First-principles data

Mg2MoNi9 in R3m, rhombohedral by r2SCAN meta-GGA → Bader volume averaged over Mg sites 4.8 Å3, Bader volume averaged over Mo sites 13.3 Å3, Bader volume averaged over Ni sites 13.0 Å3
Mg5ZrPd4 in P4/mmm, tetragonal by r2SCAN meta-GGA → Bader volume averaged over Mg sites 5.9 Å3, Bader volume averaged over Zr sites 33.0 Å3, Bader volume averaged over Pd sites 27.0 Å3
LaNi2Zn5 in Immm, orthorhombic by r2SCAN meta-GGA → Bader volume averaged over La sites 22.0 Å3, Bader volume averaged over Ni sites 15.2 Å3, Bader volume averaged over Zn sites 15.5 Å3
CuRuTeO6 in C2/c by r2SCAN+U → Bader volume averaged over Cu sites 9.9 Å3, Bader volume averaged over Ru sites 10.7 Å3, Bader volume averaged over Te sites 8.8 Å3, Bader volume averaged over O sites 12.0 Å3
antifluorite distrontium silicide by r2SCAN meta-GGA → Bader volume averaged over Sr sites 24.5 Å3, Bader volume averaged over Si sites 61.9 Å3
Nd2NiO4 in I4/mmm, tetragonal by r2SCAN+U → Bader volume averaged over Nd sites 16.4 Å3, Bader volume averaged over Ni sites 7.6 Å3, Bader volume averaged over O sites 12.5 Å3
RbCaYBr6 in P-31c, trigonal by r2SCAN+rVV10 → Bader volume averaged over Rb sites 29.6 Å3, Bader volume averaged over Ca sites 13.7 Å3, Bader volume averaged over Y sites 14.8 Å3, Bader volume averaged over Br sites 44.2 Å3
MgAg4Au2 in P1, triclinic by r2SCAN meta-GGA → Bader volume averaged over Mg sites 5.9 Å3, Bader volume averaged over Ag sites 18.3 Å3, Bader volume averaged over Au sites 21.2 Å3
Ba2Pt3Zn in Pmm2, orthorhombic by r2SCAN meta-GGA → Bader volume averaged over Ba sites 26.0 Å3, Bader volume averaged over Pt sites 28.3 Å3, Bader volume averaged over Zn sites 19.2 Å3
C20H25NO4 in P1, triclinic by r2SCAN+rVV10 → Bader volume averaged over C sites 8.9 Å3, Bader volume averaged over H sites 6.8 Å3, Bader volume averaged over O sites 15.7 Å3, Bader volume averaged over N sites 10.6 Å3
CsInAl2Cl8 in R-3, rhombohedral by r2SCAN+rVV10 → Bader volume averaged over Cs sites 37.3 Å3, Bader volume averaged over In sites 32.2 Å3, Bader volume averaged over Al sites 4.5 Å3, Bader volume averaged over Cl sites 35.1 Å3
K2NaHTe in P4/mmm, tetragonal by r2SCAN+rVV10 → Bader volume averaged over K sites 21.6 Å3, Bader volume averaged over Na sites 11.9 Å3, Bader volume averaged over H sites 16.7 Å3, Bader volume averaged over Te sites 63.6 Å3
C18H16BrFO2 in P1, triclinic by r2SCAN+rVV10 → Bader volume averaged over C sites 10.0 Å3, Bader volume averaged over H sites 6.4 Å3, Bader volume averaged over O sites 15.8 Å3, Bader volume averaged over Br sites 37.3 Å3, Bader volume averaged over F sites 15.8 Å3
Nb3FeN in Cmcm, orthorhombic by r2SCAN meta-GGA → Bader volume averaged over Nb sites 14.6 Å3, Bader volume averaged over Fe sites 16.2 Å3, Bader volume averaged over N sites 10.2 Å3
Hf6CO in P-31c, trigonal by r2SCAN meta-GGA → Bader volume averaged over Hf sites 19.6 Å3, Bader volume averaged over C sites 13.5 Å3, Bader volume averaged over O sites 10.3 Å3
Ta7Ir6 in R-3m, rhombohedral by r2SCAN meta-GGA → Bader volume averaged over Ta sites 14.7 Å3, Bader volume averaged over Ir sites 18.3 Å3
Zr7P4 in C2/m, monoclinic by r2SCAN meta-GGA → Bader volume averaged over Zr sites 16.4 Å3, Bader volume averaged over P sites 22.8 Å3
Cr4InGaN2 in P-6m2, hexagonal by r2SCAN meta-GGA → Bader volume averaged over Cr sites 10.4 Å3, Bader volume averaged over In sites 20.3 Å3, Bader volume averaged over Ga sites 17.7 Å3, Bader volume averaged over N sites 10.2 Å3
YbZr2H7 in I4mm, tetragonal by r2SCAN meta-GGA → Bader volume averaged over Yb sites 14.0 Å3, Bader volume averaged over Zr sites 13.9 Å3, Bader volume averaged over H sites 6.7 Å3
Heusler Co2FeGe by r2SCAN meta-GGA → Bader volume averaged over Co sites 11.3 Å3, Bader volume averaged over Fe sites 10.3 Å3, Bader volume averaged over Ge sites 13.5 Å3
BaMo6Te3S3 in P-6, hexagonal by r2SCAN+rVV10 → Bader volume averaged over Ba sites 27.1 Å3, Bader volume averaged over Mo sites 14.7 Å3, Bader volume averaged over Te sites 39.8 Å3, Bader volume averaged over S sites 25.9 Å3
Y3Pt7Ge2 in Cmmm, orthorhombic by r2SCAN meta-GGA → Bader volume averaged over Y sites 14.2 Å3, Bader volume averaged over Pt sites 21.6 Å3, Bader volume averaged over Ge sites 14.3 Å3
MgFe2Cl8 in C2/m, monoclinic by r2SCAN+U+rVV10 → Bader volume averaged over Mg sites 5.5 Å3, Bader volume averaged over Fe sites 11.2 Å3, Bader volume averaged over Cl sites 31.6 Å3
MgHgCd2S4 in I-42m by r2SCAN+rVV10 → Bader volume averaged over Mg sites 6.3 Å3, Bader volume averaged over Hg sites 25.1 Å3, Bader volume averaged over Cd sites 20.4 Å3, Bader volume averaged over S sites 30.9 Å3
ScPtAl2 in Cmcm by r2SCAN meta-GGA → Bader volume averaged over Sc sites 11.6 Å3, Bader volume averaged over Pt sites 35.4 Å3, Bader volume averaged over Al sites 11.1 Å3
K2ReBr2Cl4 in C2/m, monoclinic by r2SCAN+rVV10 → Bader volume averaged over K sites 21.7 Å3, Bader volume averaged over Re sites 13.8 Å3, Bader volume averaged over Br sites 34.5 Å3, Bader volume averaged over Cl sites 29.9 Å3
Y4ScIn in P21/m by r2SCAN meta-GGA → Bader volume averaged over Y sites 26.1 Å3, Bader volume averaged over Sc sites 30.0 Å3, Bader volume averaged over In sites 44.4 Å3
MgRu2Ge2 in P4/mbm by r2SCAN meta-GGA → Bader volume averaged over Mg sites 5.8 Å3, Bader volume averaged over Ru sites 19.2 Å3, Bader volume averaged over Ge sites 15.0 Å3
ErMn6Sn6 in P6/mmm, hexagonal by r2SCAN meta-GGA → Bader volume averaged over Er sites 17.0 Å3, Bader volume averaged over Mn sites 14.3 Å3, Bader volume averaged over Sn sites 24.4 Å3
copper germanium sulphide in Imm2, orthorhombic by r2SCAN meta-GGA → Bader volume averaged over Cu sites 13.5 Å3, Bader volume averaged over Ge sites 13.9 Å3, Bader volume averaged over S sites 23.0 Å3
Sr3Ce2HfAs6 in C2/m, monoclinic by r2SCAN+rVV10 → Bader volume averaged over Sr sites 19.6 Å3, Bader volume averaged over Ce sites 20.4 Å3, Bader volume averaged over Hf sites 15.1 Å3, Bader volume averaged over As sites 34.8 Å3
Cr3Al in Fm-3m, cubic by r2SCAN meta-GGA → Bader volume averaged over Cr sites 14.1 Å3, Bader volume averaged over Al sites 11.8 Å3